Computed values

Crystal  Symmetry  Method  Average bond length from Cr to its 3 closest atoms [angstrom]  Average bond length from Hf to its 3 closest atoms [angstrom]
Hf7CrZn4N4  Cm  DFT (r2SCAN)  2.102  2.226